ZrCo₂Sb₂ (P3̄m1) (at 3 GPa) was studied in LAK, where its theoretical band gap equals 0.0 eV.

Within r2SCAN, Hf₂Co₂SiGe₃ (Amm2) is found to have a theoretical band gap of 0.0 eV.

SnSi₃O₈ (Cmmm) was studied in HSE06, where its theoretical band gap equals 5.4 eV.

MgAl₁₀O₁₆ (R3m) (uniaxial [11̄00] strain of +1.6%) was studied in r2SCAN, where its theoretical band gap equals 5.4 eV.

Gd2Ag2In (P4/mbm) (on the lattice of Gd2Ni2In) was studied in HSE06, where its theoretical band gap equals 0.0 eV.

Nb₆NiCu (Pm3̄) was studied in HISS+SOC, where its theoretical band gap equals 0.0 eV.

W₃Pt (Pm3̄n) (+2% (001) biaxial strain) was studied in HSE06, where its theoretical band gap equals 0.0 eV.

Ge₄SeTe₃ (Pm) was studied in LMBJ, where its theoretical band gap equals 0.5 eV.